Hf4Sn2Bi5Sb (space group Fmm2, No. 42) | DFT-PBEsol | formation energy -0.21 eV per atom
TaTiMo3 (space group I4mm, No. 107) | DFT-PBEsol | formation energy -0.15 eV per atom